According to r2SCAN+rVV10, a (100) slab of FeNb₂ (I4/mmm, No. 139) (7.8 Å thick film) has a work function φ of 3.96 eV. At the HSE06 hybrid DFT level, a (010) slab of FeIr₅ (Cm, No. 8) (6.8 Å thick film) shows a work function φ of 4.66 eV. According to r2SCAN meta-GGA, a (0001) slab of GaRhZn₂ (P6₃/mmc, No. 194) (11.9 Å thick film) (remark: doubtful) has a work function φ of 4.24 eV. According to DFT-LDA, a 2D form of manganese disulphide (R-3m, No. 166) (1 ML) has a work function φ of 5.85 eV. At the vdW-DF3-opt2 level, the (110) surface of V4MoPt5 (P4/mmm) (7.6 Å film) shows a work function φ of 5.04 eV. According to r2SCAN meta-GGA, the (101) surface of La4AgAl (P4/mmm) (10.9 Å film) has a work function φ of 2.53 eV. At the HISS level, the (111) surface of Y6In2C (Fm-3m) (5.6 Å film) shows a work function φ of 3.76 eV. At the HSE06 hybrid DFT level, a (001) slab of Au₃V (P4/nmm, No. 129) (13.3 Å thick film) shows a work function φ of 4.91 eV. According to HSE06 hybrid DFT, a (100) slab of BPdPt₂ (Cmcm, No. 63) (6.7 Å thick film) has a work function φ of 5.13 eV. According to r2SCAN+SOC, a (100) slab of Mo₄NbTi (Cmmm, No. 65) (8.9 Å thick film) has a work function φ of 4.44 eV. At the r2SCAN meta-GGA level, a (001) slab of MoNiSi (Pnma, No. 62) (10.4 Å thick film) shows a work function φ of 4.47 eV. According to HSE06 hybrid DFT, a (010) slab of Cu₅Sc₆Zn (Cmmm, No. 65) (20.5 Å thick film) has a work function φ of 3.63 eV.